Simulation summary

1. Ga4Te3Se, sheet: PBE+D3(BJ) (remark: doubtful: it includes the strain energy of another functional's geometry) formation energy -0.30 eV/atom
2. LiBiSeTe in Pmn21, (100) surface, 8.9 Å film: DFT-LDA calculated smallest direct gap 0.577 eV